First-principles data

At the r²SCAN level, BaMg6Ge2 (space group P4/mmm) shows a maximum ρλ over the transport axes of 23.1 ×10⁻¹⁶ Ω m².

At the r²SCAN+U level, trigonal Fe$_2$YBa$_3$O$_9$ (space group #164) shows a maximum ρλ over the transport axes of 44.6 ×10⁻¹⁶ Ω m² and a transport spin polarization of 100 %.

According to r²SCAN, tetragonal CuPt$_3$Ca$_2$Si$_4$ (space group #115) has a maximum ρλ over the transport axes of 41.8 ×10⁻¹⁶ Ω m².

According to r²SCAN, tetragonal RuFe$_3$ (space group #123) has a maximum ρλ over the transport axes of 12.3 ×10⁻¹⁶ Ω m² and a transport spin polarization of 19 %.

According to r²SCAN+rVV10, YAg2Sn3Se6 (space group C2/m) has a maximum ρλ over the transport axes of 42.9 ×10⁻¹⁶ Ω m².

According to r²SCAN, tetragonal SnGa$_2$Y$_5$ (space group #140) has a maximum ρλ over the transport axes of 42.6 ×10⁻¹⁶ Ω m² and a transport spin polarization of 12 %.

According to r²SCAN, tetragonal In$_3$Ca$_5$ (space group #140) has a maximum ρλ over the transport axes of 36.0 ×10⁻¹⁶ Ω m² and a transport spin polarization of -17 %.

According to r²SCAN, trigonal Ir$_2$RuY$_3$ (space group #164) has a maximum ρλ over the transport axes of 12.8 ×10⁻¹⁶ Ω m².